Calculated properties

Within WC, a neutral Pd antisite on the Ca site (Pd_Ca) in PdCaO3 (space group #63) (relative to the pure elements, supercell of 30 atoms) (remark: doubtful: it includes the strain energy of another functional's geometry) is found to have a formation energy E_f of 7.05 eV.
A neutral missing Ta atom (v_Ta) (next to 12 Co, 2 Nb and 2 Ta) in ordered Ta0.75Nb0.25Co2 (space group #115) (relative to the pure elements, supercell of 24 atoms) was studied in DFT (PBEsol), where its formation energy E_f equals 2.77 eV.
Within MACE-MPA-0 (machine-learned potential), a neutral missing Pd atom (v_Pd) in PdPtRuTa (space group #47) (relative to the pure elements, supercell of 32 atoms) is found to have a formation energy E_f of 2.21 eV.
A neutral missing Si atom (v_Si) (site 2 of 3) in Co7PtSi3Ge (space group #6) (relative to the pure elements, supercell of 24 atoms) was studied in DFT (r2SCAN), where its formation energy E_f equals 2.29 eV.
A neutral missing Ge atom (v_Ge) (site 4 of 8) in Sn3Ge4 (space group #8) (Sn-rich environment, 42 atoms per supercell) was studied in DFT (PBEsol), where its formation energy E_f equals 1.53 eV.
A neutral Ge antisite on the Ir site (Ge_Ir) (10-fold site) in Ir5Ge7 (space group #107) (Ge-rich environment, 36 atoms per supercell) was studied in DFT (r2SCAN), where its formation energy E_f equals 0.77 eV.
A neutral S antisite on the As site (S_As) in keutschite (Cu2AgAsS4) (relative to the pure elements, supercell of 40 atoms) was studied in hybrid DFT (HSE06) (remark: doubtful: it includes the strain energy of another functional's geometry), where its formation energy E_f equals 2.88 eV.
A neutral O interstitial in BaSrZn2 (space group P4/mmm) (32-atom cell, from the pure elements) was studied in hybrid DFT (HSE06) (remark: doubtful: it includes the strain energy of another functional's geometry), where its formation energy E_f equals -3.90 eV.
Within DFT (PBEsol), a neutral Te antisite on the Se site (Te_Se) (site 2 of 3) in Cd6Se5Te (space group #25) (relative to the pure elements, supercell of 24 atoms) is found to have a formation energy E_f of 0.47 eV.
A neutral missing vanadium atom (Va_V) in V2AlTiC4 (space group #2) (relative to the pure elements, supercell of 32 atoms) was studied in DFT (r2SCAN), where its formation energy E_f equals 7.07 eV.
Within r²SCAN+SOC, a neutral Pt antisite on the Si site (Pt_Si) (4-fold site) in Pt4Sr2Si3 (space group #5) (relative to the pure elements, supercell of 36 atoms) (remark: doubtful: it includes the strain energy of another functional's geometry) is found to have a formation energy E_f of 1.18 eV.
Within MS0, a neutral missing Nb atom (v_Nb) in Ga3PtNb2 (space group #194) (relative to the pure elements, supercell of 36 atoms) (remark: doubtful: it includes the strain energy of another functional's geometry) is found to have a formation energy E_f of 3.01 eV.
Within HSE06+D3(BJ), a neutral S vacancy (site 6 of 6) in TaMoS3Se (space group P3m1) (36-atom cell, from the pure elements) (remark: doubtful: it includes the strain energy of another functional's geometry) is found to have a formation energy E_f of 3.28 eV.
A neutral S antisite on the Au site (S_Au) (site 1 of 2) in Au4Tl2S3 (space group #59) (relative to the pure elements, supercell of 36 atoms) was studied in DFT (PBEsol), where its formation energy E_f equals 1.16 eV.
A neutral missing La atom (v_La) (site 1 of 3) in Au4La3Sr (space group #123) (relative to the pure elements, supercell of 32 atoms) was studied in AM05 (remark: doubtful: it includes the strain energy of another functional's geometry), where its formation energy E_f equals 2.14 eV.
A neutral Ti antisite on the Hf site (Ti_Hf) in a sheet of SnTiHfS6 (relative to the pure elements, supercell of 36 atoms) was studied in DFT (PBEsol), where its formation energy E_f equals 0.83 eV.
Within LAK, a neutral missing Ca atom (v_Ca) in TaBiCa2O6 (space group #148) (relative to the pure elements, supercell of 30 atoms) (remark: doubtful: it includes the strain energy of another functional's geometry) is found to have a formation energy E_f of 7.17 eV.
Within r²SCAN+SOC, a neutral Sn antisite on the Si site (Sn_Si) (next to 2 C) in GeSi3C3Sn (space group #5) (relative to the pure elements, supercell of 32 atoms) is found to have a formation energy E_f of 2.24 eV.
Within r²SCAN+D3(BJ), a neutral missing Ge atom (v_Ge) (next to 4 Ge) in SnGe2C (space group #187) (relative to the pure elements, supercell of 32 atoms) is found to have a formation energy E_f of 1.54 eV.
Within DFT (r2SCAN), a neutral C interstitial in TiNi2Al5 (space group I4/mmm) (32-atom cell, from the pure elements) is found to have a formation energy E_f of 0.54 eV.
A neutral Ga antisite on the P site (Ga_P) (site 2 of 5) in ordered GaP0.625As0.375 (space group #160) (relative to the pure elements, supercell of 48 atoms) was studied in DFT (r2SCAN), where its formation energy E_f equals 2.76 eV.
A neutral Hf antisite on the Ti site (Hf_Ti) in Zn3Ti2Hf (space group #123) (relative to the pure elements, supercell of 24 atoms) was studied in optB88-vdW (remark: doubtful: it includes the strain energy of another functional's geometry), where its formation energy E_f equals 0.11 eV.
Within SevenNet-l3i5 (machine-learned potential), a neutral Al vacancy in In5AlP5Sb (space group P3m1) (48-atom cell, from the pure elements) is found to have a formation energy E_f of 3.67 eV.
Within r²SCAN+SOC, a neutral missing Sc atom (v_Sc) (site 1 of 5) in Sc5Y3N8 (space group #8) (relative to the pure elements, supercell of 32 atoms) (remark: doubtful: it includes the strain energy of another functional's geometry) is found to have a formation energy E_f of 10.14 eV.
Within DFT-LDA, a neutral missing Sn atom (v_Sn) (site 1 of 3) in ordered Sn0.25Si0.75 (space group #6) (Si-rich environment, 24 atoms per supercell) (remark: doubtful: it includes the strain energy of another functional's geometry) is found to have a formation energy E_f of 1.92 eV.
A neutral missing Ga atom (v_Ga) (site 1 of 4) in AlGa2As3 (space group #156) (relative to the pure elements, supercell of 36 atoms) was studied in PET-OMat-S (machine-learned potential), where its formation energy E_f equals 3.01 eV.
Within DFT (r2SCAN), a neutral H interstitial defect (H_i) in ZnCa4Ba (space group #123) (relative to the pure elements, supercell of 24 atoms) is found to have a formation energy E_f of -0.84 eV.
Within r²SCAN+rVV10, a neutral Al self-interstitial (Al_i) in SnAlTi2 (space group #123) (relative to the pure elements, supercell of 32 atoms) is found to have a formation energy E_f of 3.55 eV.
Within PET-OMat-S+D3(BJ) (machine-learned potential), a neutral missing Ga atom (v_Ga) (site 4 of 4) in ordered In0.5Ga0.5Se0.75Te0.25 (space group #6) (relative to the pure elements, supercell of 32 atoms) is found to have a formation energy E_f of 1.55 eV.
Within DFT (r2SCAN), a neutral missing Si atom (v_Si) (site 6 of 7) in TaSi7C8 (space group #8) (relative to the pure elements, supercell of 32 atoms) is found to have a formation energy E_f of 5.41 eV.
A neutral Mg antisite on the Y site (Mg_Y) in YMg5 (space group #155) (Mg-rich environment, 24 atoms per supercell) was studied in hybrid DFT (HSE06) (remark: doubtful: it includes the strain energy of another functional's geometry), where its formation energy E_f equals -0.03 eV.
A neutral missing Pb atom (v_Pb) (next to 1 S and 5 Se) in Pb7S2Se3Te2 (space group #2) (relative to the pure elements, supercell of 28 atoms) was studied in DFT (PBEsol), where its formation energy E_f equals 2.14 eV.